Computed values

* Ge diffusion along the Σ7 (21-30)[0001] symmetric tilt grain boundary in hcp Ru: RPBE (remark: the same calculation in r2SCAN missed its lab check) segregation energy from its most stable site in bulk Ru (negative if bound) -1.13 eV